Computed values

PBEsol gives yttrium aluminum silicide (YAl2Si2) in No. 164 (remark: doubtful) an electron MFP at 300 K of 12.29 nm.
PBEsol predicts that AlB2-type MgB2 in No. 191 (-1.5% uniaxial strain along [11-20]) has an electron MFP at 300 K of 19.79 nm.
PBEsol predicts that AlB2-type TaB2 has an electron MFP at 300 K of 6.620 nm.